Simulation summary

- reaction WCl$_{5}$* + Si* → WCl$_{4}$* + SiCl* on Si-terminated tetragonal WSi$_{2}$(112) precovered with 14.5 Si per nm², 1.24 nm² cell: harmonic transition-state theory on optB88-vdW//rev-vdW-DF2 (remark: the same calculation in rev-vdW-DF2 missed its lab check on clean surfaces' barriers; the surface itself rearranges; an adsorbed state may be short-lived; the layer rearranges into a lower form than its reference; the barrier may be too high, as the path starts above the reactants' lowest state; the search may have missed a lower arrangement of the layer; the path may rise further; only an estimate, as no saddle converged; further bonds break past the saddle) log10(k$_{rev}$/s⁻¹) at 300 °C, per site at unit coverages -8.8